Computed values

Within r2SCAN, Ba on Hf's site next to S on O's site in monoclinic HfO2 in P21/c (charge +2, at a 3-fold site of O, C1 symmetry, atom: the defect's S, with 2 O, 3 Hf and 1 Ba as neighbours) is found to have an on-site force constant (stiffest axis, with all other atoms held) of 34.8 eV/Å², an on-site force constant (middle axis, with all other atoms held) of 26.8 eV/Å² and an on-site force constant (softest axis, with all other atoms held) of 19.3 eV/Å².